Computed values

formula  space group  case  theory  remark  result
Al4Ni2TiZn  I4/mmm, tetragonal  point defect Ta_Ti, 1-in-4 replacement  vdW-DF3-opt1  doubtful: it includes the strain energy of another functional's geometry  substitution energy 0.37 eV
CGe5Si2  Cm, monoclinic  neutral point defect V_Ge (site 2 of 5), 32-atom cell, μ_i = μ_i(pure element)  SOGGA11  doubtful: it includes the strain energy of another functional's geometry  formation energy 1.57 eV
OZr3  P6_322, hexagonal  point defect Pb_Zr, 1-in-18 replacement  vdW-DF2  doubtful: it includes the strain energy of another functional's geometry  substitution energy 1.47 eV
La2NiN2  I4/mmm  neutral N vacancy, 25-atom cell  HSEsol  -  density of states within about 0.4 eV of the Fermi level 0.175 states/eV per atom